Calculated properties

## TaP (11$\bar{2}$0) (P$\bar{6}$m2), 9.9-Å-thick slab
SCAN results
work function Φ: 4.16 eV

## SnGe$_{6}$Si (P3m1), neutral Va$_{Ge}$ defect (site 2 of 6), simulation box of 32 atoms
GGA-PBEsol results
average outward movement of the atoms coordinating the defect site: -0.274 Å
largest displacement of a host atom: 0.363 Å

## CuZnS$_{2}$ (P3m1), Ag$_{Cu}$ defect, biaxial ε$_{∥}$ = +2% on (0001), doping level 1/9
GGA-PBEsol results
ΔE$_{sub}$: 0.50 eV

## In$_{2}$GaNSb$_{2}$ (100) (I$\bar{4}$m2), 4.1-Å-thick slab
PBE+D3 results
remark: doubtful: it includes the strain energy of another functional's geometry
E$_{surf}$: 0.47 J m-2